First-principles data

At the WC level, a (100) slab of ordered Ge0.8Si0.2 [C2/m] (5.8 Å film with H-terminated surfaces) shows a valence band maximum below the vacuum level of 4.85 eV.

According to PBEsol, a (100) slab of ordered PdGe0.5Si0.5 [Pmn2_1] (slab thickness = 8.7 Å) (remark: doubtful: it includes the strain energy of another functional's geometry) has a surface energy per unit area of 1.39 J/m².

According to PBE, ordered Si0.25Ge0.75O2 [P-4m2] has a formation enthalpy of -1.81 eV per atom.

According to LDA, Ge substituting for N in NbN [I41md] (25% Ge) has a lattice parameter c of 10.77 Å, a mean dopant–neighbour distance over the 6 closest atoms of 2.419 Å and a relative change in volume per atom of 15.93 %.